| Crystal | Case | Theory | Al-O bond length within the adsorbate [Å] | C-O bond length within the adsorbate [Å] | Longest C-N bond length within the adsorbate [Å] |
|---|---|---|---|---|---|
| Al(C2H5)2(dmap) adsorbed on Al/Cu-terminated θ-CuAl2(101) | dmap: 1-dimethylamino-2-propoxide | rev-vdW-DF2 | 1.93 | 1.45 | 1.50 |